pair of neutral Na and Ag atoms in vacuum, lowest electronic state found, relative to the separate atoms by scalar-relativistic MP2 (remark: not checked against measurements) → interaction energy at a separation of 0.2 Å 9487.7 eV, interaction energy at a separation of 0.25 Å 5827.0 eV, interaction energy at a separation of 0.3 Å 3819.0 eV, interaction energy at a separation of 0.35 Å 2650.6 eV, interaction energy at a separation of 0.4 Å 1908.5 eV, interaction energy at a separation of 0.45 Å 1383.2 eV
gas-phase reaction SeCl(NMe2) → SeCl + NMe2 by a collision-limit estimate on CCSD(T)//PBE0-D3(BJ) (remark: not checked against measurements) → upper bound on log10(k∞/s⁻¹) at 200 °C -7.2, upper bound on log10(k∞/s⁻¹) at 300 °C -2.7, upper bound on log10(k∞/s⁻¹) at 400 °C 0.4
gaseous bis(tert-butylimido)bis(dimethylamido)molybdenum (Mo(NtBu)2(NMe2)2), C atom (bonded to N and 3 C; one of 2 alike), isolated molecule by r²SCAN on r²SCAN+rVV10 geometries → net Bader charge of the carbon atom in the ground state 0.46 e, q_Bader(C) with the core hole (hole charge included) -0.65 e
sapphire (aluminum oxide), Al-site Re, charge +1, 3 unpaired electrons, no free-carrier scattering, 1e20 defects/cm³ by HSE06 (partly with r²SCAN force constants) + T-matrix and Boltzmann transport (remark: the same calculation in r2SCAN missed its lab check on dopants that give free carriers; leaves out scattering by the defect's spin or reorientation) → average phonon-defect scattering rate at 2 THz due to the mass difference only 4.6 ns⁻¹, average phonon-defect scattering rate at 3 THz due to the mass difference only 78 ns⁻¹, average phonon-defect scattering rate at 4 THz due to the mass difference only 550 ns⁻¹, average phonon-defect scattering rate at 6 THz due to the mass difference only 82 ns⁻¹, average phonon-defect scattering rate at 8 THz due to the mass difference only 68 ns⁻¹, average phonon-defect scattering rate at 12 THz due to the mass difference only 42 ns⁻¹
gas-phase silylation Rh(acac)(cod) + SiH4 → Rh(SiH3)(cod) + Hacac, Hacac: acetylacetone (enol), acac: acetylacetonate, cod: 1,5-cyclooctadiene by transition-state theory with Eckart tunneling on ωB97M-V//ωB97X-D3(BJ) (remark: not checked against measurements) → log10 of the high-pressure-limit rate constant (cm³ molecule⁻¹ s⁻¹) at 100 °C -27.7, log10 of the high-pressure-limit rate constant (cm³ molecule⁻¹ s⁻¹) at 200 °C -24.4, log10 of the high-pressure-limit rate constant (cm³ molecule⁻¹ s⁻¹) at 300 °C -22.3, log10 of the high-pressure-limit rate constant (cm³ molecule⁻¹ s⁻¹) at 400 °C -20.8
wurtzite Ga₀.₇₅Sc₀.₂₅N alloyed with In at 2.08% of the cation sites, stress-free, one quasi-random Ga35Sc12InN48 cell, single domain by HSE06 (remark: not checked against measurements) → elastic constant C11 304 GPa, elastic constant C12 137 GPa, elastic constant C13 117 GPa, elastic constant C33 272 GPa, elastic constant C44 83 GPa
4-formula-unit SrTiO₃ perovskite supercell with 1 Zr substituted for Ti, (001) film at +1% biaxial strain, space group P1, pseudocubic axes a ≤ b by LDA (remark: not checked against measurements; for one orientation of the dopants; omits the quantum motion that keeps real SrTiO3 non-polar; includes local shifts around the defects) → average Ti polar off-centering along a 0.082 Å, avg. Ti polar shift ∥ b 0.081 Å, average polar displacement of Ti along c 0.061 Å
one Cl2 molecule on free-standing monolayer h-BN with a triangular nine-atom hole (six B and three N) whose 9 rim atoms each carry one H by HSE06-D3(BJ) on r²SCAN+rVV10 geometries (remark: r2SCAN+rVV10 missed its lab check on the few such cases measured; the gas may also react with the sheet) → physical adsorption energy (negative = energetically favorable) -0.280 eV
amorphous indium zinc oxide with an atomic In:Zn ratio of 1:1, In atom (bonded to 6 O; 3.07 Å from the defect) at interstitial H (charge +1; as a hydroxyl; nearest metals Zn at 2.4 Å, Zn at 2.6 Å, In at 2.6 Å, In at 2.8 Å and In at 3.0 Å) by LAK on r²SCAN geometries (remark: such values missed their lab check, which had only other elements; a learned potential made the glass) → C_Q(¹¹⁵In) -222 MHz
wurtzite AlN with oxygen substituted on 6.25% of anion sites and a compensating cation-vacancy concentration of 2.08% of cation sites, (0001) film at -3% biaxial strain, Al47N45O3 cell by r2SCAN (remark: not checked against measurements) → a-axis lattice constant 3.014 Å, c-axis lattice parameter 5.047 Å
gas-phase reaction CoCl2(NH2Me) → CoCl2 + MeNH2 by CCSD(T)//PBE0-D3(BJ) (remark: the program warned about an electronic state) → bond-breaking enthalpy at 298 K 123.1 kJ mol⁻¹
A-lanthana, La-site Zn, net spin 1 μB at charge 0 and 0 μB at charge -1 by DD-r²SCAN (remark: the same atoms are lower as another defect; the host also self-traps holes; such barriers missed their lab check, and real ones can be far lower) → nonradiative hole capture barrier in the Marcus approximation, charge state -1 before capture 0.01 eV
Nb (Im-3m), Pb on Nb's site by LAK + defect scattering theory → residual resistivity per atomic percent in the dilute limit 6.37 μΩ cm per at.%
amorphous SiBCN with 8% H (modelled as Si28B24N54C8H10), reaction Si-C + HF → Si-F + H-C of one molecule with one Si-C bond, at one 1.9 Å bond picked as typical, with the attacked Si bonded to 3 N and 1 C, and the leaving C to 2 B and 2 Si at angles of 99°, 107° and 119° to the bond by PBE0-D3(BJ) on r²SCAN+rVV10 geometries (remark: the glass is a bond-switching model; this glass's gap and easiest reactions may be those of defects) → theoretical Eg (Γ point, unreacted cell without the molecule) 4.09 eV
T-phase (P42/nmc) ZrO₂ (112) film with 8 layers of metal ions and vacuum on both sides, indexed on a 3.6 × 3.6 × 5.2 Å cell, 2×1 cell, bare by r²SCAN+rVV10 (remark: not checked against measurements; it may have no barrier to the lower form; only metastable; the k-mesh can miss a band edge) → mean electron affinity χ of the two faces, referenced to the bulk conduction band minimum 2.50 eV
8-layer stack of H-MoTe2 in AbA BcB CaC AbA BcB CaC AbA BcB stacking, sites lettered from the bottom, anions in capitals by rev-vdW-DF2 with spin-orbit coupling (remark: not checked against measurements) → Ev(K) vs. top-surface vacuum level -4.956 eV, fraction of the VBM probability density in layer 1 from the bottom 0.00 %, fraction of the VBM probability density in layer 2 from the bottom 0.00 %, fraction of the VBM probability density in layer 3 from the bottom 0.00 %, fraction of the VBM probability density in layer 4 from the bottom 0.00 %, fraction of the VBM probability density in layer 5 from the bottom 0.00 %